HSE06+D3 gives HfW2O8 (P-3m1) (+1.6% biaxial strain in the (0001) plane) (remark: doubtful: two programs disagree under rVV10) a c-axis lattice parameter of 5.990 Å, a mass density of 6.122 g/cm³ and a strain perpendicular to the (0001) plane of -3.234 %.
optPBE-vdW gives TaAsO5 (P4/nmm, tetragonal) (uniaxial strain ∥ [110]: -2.4%) a strain energy E_s of 3.536 meV/atom and a uniaxial stress σ (positive in tension) of -3.375 GPa.